wurtzite GaN, interstitial Ir (Ir(i)), charge 0, spin 1/2, about Cs symmetry, nucleus: Ga with 2 N at 1.85 to 1.88 Å and 1 Ir at 2.21 Å, 2.21 Å from the atom with the most spin by HSE06 hybrid DFT (remark: the isotropic part lacks core polarization) -> principal value of A(⁶⁹Ga) closest to zero -40.3 MHz, intermediate-magnitude principal value of the ⁶⁹Ga hyperfine tensor -42.6 MHz, ⁶⁹Ga A-tensor eigenvalue of largest magnitude -44.9 MHz
monoclinic Ga2O3, complex formed by a N-for-O substitution and a Fe-for-Ga substitution (N(O)–Fe(Ga)), charge +1, spin 5/2, on the Ga site with 6 O at a mean 2.00 Å and the O site with 3 Ga at a mean 1.87 Å, about Cs symmetry, nucleus: Ga with 4 O at 1.83 to 1.86 Å, 3.34 Å from the atom with the most spin, mean of 2 alike by HSE06 hybrid DFT (remark: the isotropic part lacks core polarization) -> principal value of A(⁶⁹Ga) closest to zero 5.11 MHz, intermediate-magnitude principal value of the ⁶⁹Ga hyperfine tensor 5.64 MHz, ⁶⁹Ga A-tensor eigenvalue of largest magnitude 7.78 MHz